## N + Co system (two neutral atoms in free space), lowest electronic state found, relative to the separated-atom limit
scalar-relativistic MP2 results
remark: not checked against measurements; far from CCSD(T), as second order isn't enough
interaction potential at an internuclear distance of 1 Å: 13.86 eV
interaction potential at an internuclear distance of 1.1 Å: 4.740 eV
interaction potential at an internuclear distance of 1.2 Å: -0.983 eV
interaction potential at an internuclear distance of 1.3 Å: -4.184 eV
interaction potential at an internuclear distance of 1.4 Å: -5.475 eV

## an isolated pair of neutral Ti and Tl atoms, lowest electronic state found, relative to the separate atoms
scalar-relativistic PBE0 results
remark: not checked against measurements
interaction potential at an internuclear distance of 0.3 Å: 9982.5 eV
interaction potential at an internuclear distance of 0.35 Å: 6684.4 eV
interaction potential at an internuclear distance of 0.4 Å: 4581.6 eV
interaction potential at an internuclear distance of 0.45 Å: 3234.7 eV
interaction potential at an internuclear distance of 0.5 Å: 2353.1 eV
interaction potential at an internuclear distance of 0.6 Å: 1316.3 eV

## S + Os system (two neutral atoms in free space), lowest electronic state found, relative to the separated-atom limit
scalar-relativistic ωB97M-V results
remark: not checked against measurements; lacks spin-orbit coupling, which matters here
interaction potential at an internuclear distance of 1.6 Å: 2.065 eV
interaction potential at an internuclear distance of 1.8 Å: -2.518 eV
interaction potential at an internuclear distance of 2 Å: -3.655 eV

## Sn + Lu system (two neutral atoms in free space), lowest electronic state found, relative to the separated-atom limit
scalar-relativistic ωB97M-V results
remark: not checked against measurements
interaction potential at an internuclear distance of 2.6 Å: -1.731 eV

## Ga + Pt system (two neutral atoms in free space), lowest electronic state found, relative to the separated-atom limit
scalar-relativistic Hartree-Fock results
remark: not checked against measurements
interaction potential at an internuclear distance of 0.8 Å: 489.4 eV
interaction potential at an internuclear distance of 0.9 Å: 299.8 eV

## an isolated pair of neutral H and O atoms, lowest electronic state found, relative to the separate atoms
scalar-relativistic Hartree-Fock results
remark: not checked against measurements
interaction potential at an internuclear distance of 0.6 Å: 6.007 eV
interaction potential at an internuclear distance of 0.7 Å: 0.428 eV
interaction potential at an internuclear distance of 0.8 Å: -2.027 eV

## N + Fe system (two neutral atoms in free space), lowest electronic state found, relative to the separated-atom limit
scalar-relativistic Hartree-Fock results
remark: not checked against measurements
interaction potential at an internuclear distance of 0.4 Å: 750.2 eV
interaction potential at an internuclear distance of 0.45 Å: 542.0 eV
interaction potential at an internuclear distance of 0.5 Å: 391.0 eV
interaction potential at an internuclear distance of 0.6 Å: 201.1 eV
interaction potential at an internuclear distance of 0.7 Å: 106.7 eV
interaction potential at an internuclear distance of 0.8 Å: 59.56 eV

## Mo + Re system (two neutral atoms in free space), lowest electronic state found, relative to the separated-atom limit
scalar-relativistic r2SCAN results
remark: not checked against measurements; lacks spin-orbit coupling, which matters here
interaction potential at an internuclear distance of 1.8 Å: -1.355 eV
interaction potential at an internuclear distance of 2 Å: -2.657 eV

## Li + Si system (two neutral atoms in free space), lowest electronic state found, relative to the separated-atom limit
scalar-relativistic Hartree-Fock results
remark: not checked against measurements
interaction potential at an internuclear distance of 0.25 Å: 699.9 eV
interaction potential at an internuclear distance of 0.3 Å: 503.7 eV
interaction potential at an internuclear distance of 0.35 Å: 374.5 eV
interaction potential at an internuclear distance of 0.4 Å: 279.6 eV
interaction potential at an internuclear distance of 0.45 Å: 209.7 eV
interaction potential at an internuclear distance of 0.5 Å: 158.3 eV

## F + Cr system (two neutral atoms in free space), lowest electronic state found, relative to the separated-atom limit
scalar-relativistic r2SCAN results
remark: not checked against measurements
interaction potential at an internuclear distance of 0.9 Å: 48.18 eV
interaction potential at an internuclear distance of 1 Å: 28.90 eV
interaction potential at an internuclear distance of 1.1 Å: 16.12 eV
interaction potential at an internuclear distance of 1.2 Å: 7.334 eV
interaction potential at an internuclear distance of 1.3 Å: 1.752 eV
interaction potential at an internuclear distance of 1.4 Å: -1.629 eV

## O + Cl system (two neutral atoms in free space), lowest electronic state found, relative to the separated-atom limit
scalar-relativistic MP2 results
remark: not checked against measurements
interaction potential at an internuclear distance of 1.4 Å: -2.222 eV

## Xe + Ta system (two neutral atoms in free space), lowest electronic state found, relative to the separated-atom limit
scalar-relativistic LDA results
remark: not checked against measurements; lacks spin-orbit coupling, which matters here
interaction potential at an internuclear distance of 3.25 Å: -0.196 eV
interaction potential at an internuclear distance of 3.5 Å: -0.173 eV

## an isolated pair of neutral Ag and Hf atoms, lowest electronic state found, relative to the separate atoms
scalar-relativistic LDA results
remark: not checked against measurements
interaction potential at an internuclear distance of 0.4 Å: 7598.3 eV
interaction potential at an internuclear distance of 0.45 Å: 5254.7 eV
interaction potential at an internuclear distance of 0.5 Å: 3694.7 eV
interaction potential at an internuclear distance of 0.6 Å: 1973.5 eV
interaction potential at an internuclear distance of 0.7 Å: 1122.4 eV
interaction potential at an internuclear distance of 0.8 Å: 651.8 eV

## P + S system (two neutral atoms in free space), lowest electronic state found, relative to the separated-atom limit
scalar-relativistic MP2 results
remark: not checked against measurements
interaction potential at an internuclear distance of 1.5 Å: 0.765 eV
interaction potential at an internuclear distance of 1.6 Å: -1.985 eV
interaction potential at an internuclear distance of 1.8 Å: -4.141 eV

## V + As system (two neutral atoms in free space), lowest electronic state found, relative to the separated-atom limit
scalar-relativistic r2SCAN results
remark: not checked against measurements; r2SCAN's free V atom has a configuration that isn't the lowest in CCSD(T)
interaction potential at an internuclear distance of 0.9 Å: 167.5 eV
interaction potential at an internuclear distance of 1 Å: 106.0 eV
interaction potential at an internuclear distance of 1.1 Å: 66.87 eV
interaction potential at an internuclear distance of 1.2 Å: 41.66 eV
interaction potential at an internuclear distance of 1.3 Å: 25.90 eV
interaction potential at an internuclear distance of 1.4 Å: 15.92 eV

## an isolated pair of neutral Y and Cd atoms, lowest electronic state found, relative to the separate atoms
scalar-relativistic PBE0 results
remark: not checked against measurements
interaction potential at an internuclear distance of 0.3 Å: 11031.5 eV
interaction potential at an internuclear distance of 0.35 Å: 7558.2 eV
interaction potential at an internuclear distance of 0.4 Å: 5281.1 eV
interaction potential at an internuclear distance of 0.45 Å: 3729.0 eV
interaction potential at an internuclear distance of 0.5 Å: 2720.3 eV
interaction potential at an internuclear distance of 0.6 Å: 1560.5 eV

## Br + Tl system (two neutral atoms in free space), lowest electronic state found, relative to the separated-atom limit
scalar-relativistic LDA results
remark: not checked against measurements
interaction potential at an internuclear distance of 0.8 Å: 632.6 eV
interaction potential at an internuclear distance of 0.9 Å: 388.2 eV
interaction potential at an internuclear distance of 1 Å: 241.2 eV

## Li + K system (two neutral atoms in free space), lowest electronic state found, relative to the separated-atom limit
scalar-relativistic r2SCAN results
remark: not checked against measurements
interaction potential at an internuclear distance of 0.05 Å: 11631.1 eV
interaction potential at an internuclear distance of 0.07 Å: 7419.6 eV
interaction potential at an internuclear distance of 0.1 Å: 4420.1 eV
interaction potential at an internuclear distance of 0.125 Å: 3124.6 eV
interaction potential at an internuclear distance of 0.15 Å: 2326.8 eV
interaction potential at an internuclear distance of 0.2 Å: 1431.8 eV

## an isolated pair of neutral K and Pd atoms, lowest electronic state found, relative to the separate atoms
scalar-relativistic CCSD(T) results
remark: not checked against measurements
interaction potential at an internuclear distance of 0.3 Å: 6128.0 eV
interaction potential at an internuclear distance of 0.35 Å: 4174.0 eV
interaction potential at an internuclear distance of 0.4 Å: 2908.9 eV
interaction potential at an internuclear distance of 0.45 Å: 2097.2 eV
interaction potential at an internuclear distance of 0.5 Å: 1551.3 eV
interaction potential at an internuclear distance of 0.6 Å: 901.0 eV

## Si + Ba system (two neutral atoms in free space), lowest electronic state found, relative to the separated-atom limit
scalar-relativistic MP2 results
remark: not checked against measurements
interaction potential at an internuclear distance of 0.6 Å: 847.0 eV
interaction potential at an internuclear distance of 0.7 Å: 514.2 eV
interaction potential at an internuclear distance of 0.8 Å: 326.0 eV
interaction potential at an internuclear distance of 0.9 Å: 218.9 eV
interaction potential at an internuclear distance of 1 Å: 153.5 eV
interaction potential at an internuclear distance of 1.1 Å: 108.8 eV

## an isolated pair of neutral Cs and W atoms, lowest electronic state found, relative to the separate atoms
scalar-relativistic PBE0 results
remark: not checked against measurements; lacks spin-orbit coupling, which matters here
interaction potential at an internuclear distance of 2 Å: 5.526 eV
interaction potential at an internuclear distance of 2.2 Å: 2.163 eV
interaction potential at an internuclear distance of 2.4 Å: 0.607 eV
interaction potential at an internuclear distance of 2.6 Å: -0.214 eV
interaction potential at an internuclear distance of 2.8 Å: -0.687 eV

## Cr + Bi system (two neutral atoms in free space), lowest electronic state found, relative to the separated-atom limit
scalar-relativistic PBE0 results
remark: not checked against measurements
interaction potential at an internuclear distance of 0.3 Å: 10987.4 eV
interaction potential at an internuclear distance of 0.35 Å: 7284.7 eV
interaction potential at an internuclear distance of 0.4 Å: 4979.9 eV
interaction potential at an internuclear distance of 0.45 Å: 3529.2 eV
interaction potential at an internuclear distance of 0.5 Å: 2569.1 eV
interaction potential at an internuclear distance of 0.6 Å: 1407.1 eV

## Se + Hg system (two neutral atoms in free space), lowest electronic state found, relative to the separated-atom limit
scalar-relativistic MP2 results
remark: not checked against measurements
interaction potential at an internuclear distance of 1.1 Å: 141.6 eV
interaction potential at an internuclear distance of 1.2 Å: 89.29 eV
interaction potential at an internuclear distance of 1.3 Å: 56.70 eV
interaction potential at an internuclear distance of 1.4 Å: 36.03 eV
interaction potential at an internuclear distance of 1.5 Å: 22.72 eV
interaction potential at an internuclear distance of 1.6 Å: 14.08 eV

## H + As system (two neutral atoms in free space), lowest electronic state found, relative to the separated-atom limit
scalar-relativistic r2SCAN results
remark: not checked against measurements
interaction potential at an internuclear distance of 1.2 Å: -1.408 eV
interaction potential at an internuclear distance of 1.3 Å: -2.342 eV